Computed values

When kesterite CdCu2GeSe4 in I-4 (on the lattice of MgCu2GeSe4) is calculated with N12-SX, the onset of the high-absorption region (α ≥ 10/μm) is 1.870 eV, the reflectance at 589 nm is 35.94 %, the real part of the complex refractive index at 589 nm is 3.714, the absorption index k at 589 nm is 0.984, the real part of the complex refractive index at 193 nm is 2.673 and the absorption index k at 193 nm is 1.648.
When alpha-TeO2 in P41212 is calculated with HSE06, the onset of the high-absorption region (α ≥ 10/μm) is 4.639 eV, the reflectance at 589 nm is 13.39 %, the real part of the complex refractive index at 589 nm is 2.154, the absorption index k at 589 nm is 0.000, the real part of the complex refractive index at 193 nm is 1.992 and the absorption index k at 193 nm is 1.172. Experimentally, it has a refractive index of 2.35.
When rhombohedral NaLiHfTeO6 in #146 is calculated with mBJ, the onset of the high-absorption region (α ≥ 10/μm) is 5.915 eV, the reflectance at 589 nm is 6.522 %, the real part of the complex refractive index at 589 nm is 1.686, the absorption index k at 589 nm is 0.000, the real part of the complex refractive index at 193 nm is 1.803 and the absorption index k at 193 nm is 0.469.
We ran HSEsol on Cs2MgZnAg2S4 in C222 and found that its onset of the high-absorption region (α ≥ 10/μm) is 4.044 eV, its reflectance at 589 nm is 14.31 %, its real part of the complex refractive index at 589 nm is 2.217, its absorption index k at 589 nm is 0.000, its real part of the complex refractive index at 193 nm is 1.959 and its absorption index k at 193 nm is 1.540.